Task: estimate the r2SCAN+rVV10 result for a surface Zn atom (bonded to 3 O, and to O of the adsorbate; level with the adsorbate-free surface's top heavy atom) beside intact adsorbed MeOH on bare wurtzite ZnO(10-10) (coverage 0.75 per nm²).
Answer: shortest Zn-O bond distance 1.87 angstrom, d_max(Zn–O) 2.00 angstrom and r(Zn_surf–O_ads) 2.03 angstrom